First-principles data

Q: What does GW (G0W0 from PBE) give for GeS2 (germanium(IV) sulfide) (P42/nmc) (-4.5% biaxial strain parallel to (001))?
A: The calculated band gap is 2.54 eV.
Experiment gives unstrained GeS2 (amorphous) an optical gap of 3.2 eV (298 K, approximate).

Q: What does PET-OMat-S (machine-learned potential) give for HfCrN2 (P3m1)?
A: The bulk modulus is 131 GPa.

Task: estimate the revPBE result for Pb3ZrHfSnO9 (Pm) (-0.5% uniaxial strain along [100]).
Answer: hole mass (harmonic mean over directions) 0.798 m_e

Q: What does PBEsol give for Pb4SSeTe2 (Pmm2) (+1.6% biaxial strain in (001), no Poisson relaxation)?
A: The hole mass (harmonic mean over directions) is 0.111 m_e.